wurtzite AlN [P63mc], interstitial Ag atom (Ag(i)) by r²SCAN (remark: the spin is unsure; a lower state may be missing; this charge state isn't settled) → m_loc(Ag), q = +2, PAW-sphere projection 0.14 μB